DFT results

Formula & Space group & System & Theory & Result \\
\hline
In2Al3P5 & R3m & +1% biaxial strain in the (0001) plane & PET-MAD-S 1.6 (machine-learned potential) & elastic strain energy 2.391 meV atom⁻¹; average in-plane normal stress (+ tensile, − compressive) 1.621 GPa \\
ordered MgPt$_2$Al$_{0.5}$Ga$_{1.5}$ & C2/c, #15 & - & r2SCAN & ΔH$_f$ -0.79 eV per atom \\
CdSnTe$_2$ & P4/mmm, #123 & constrained to the PbSnTe$_2$ lattice & GAM & bulk modulus 19 GPa \\
FrCsAu6Se4 & C2/m & under biaxial strain of +2.4% in the (010) plane, other dimensions fixed & HSE06 & mean nearest-neighbour (NN) spacing 2.700 angstrom; minimum first-shell coordination distance d$_{min}$ of Se 2.438 angstrom; maximum distance from Se to its first-shell neighbors 2.444 angstrom \\